Calculations on neutral antisite C on the N sublattice in rhombohedral Hf2Zr2C3N (space group No. 160) (32 atoms/cell) with PBEsol yield a density of states within about 0.4 eV of the Fermi level of 0.157 states/eV per atom. Calculations on a neutral N vacancy (next to 4 Nb and 2 Ta) in hexagonal ordered Ta0.25Nb0.75N (space group No. 187) (24-atom cell, chemical potentials of the pure elements) with PET-OMat-S (machine-learned potential) yield a formation energy of 3.7 eV.